The band of the rock of CH3 bonded to Si (the highest in wavenumber of 3 such; 2 modes per cell) at the reacting site before the step O-H* + O-SiMe2(NMe2)* → (O)2SiMe2* + HNMe2 (earlier: SiMe2(NMe2)2 binds at O-H and loses NMe2 as HNMe2) on amorphous SiO2 with 4.1 OH/nm² (slab model with a cell area of 1.5 nm²) was studied in r²SCAN+rVV10 (remark: not checked against measurements; one small patch, and a learned potential made the glass), where its surface-normal component of the infrared intensity per cell equals 39 km/mol.
The band of the antisymmetric deformation of CH3 bonded to Si (2 modes per cell) at the reacting site after the step SiH3CH3(g) → SiH2CH3* + H* (at the two atoms of one dimer (bare Si and bare Ge)) on clean Si(001)-2×1 (2.4 nm² cell) was studied in rev-vdW-DF2 (remark: not checked against measurements; the product may have lower forms), where its surface-normal component of the infrared intensity per cell equals 3.9 km/mol.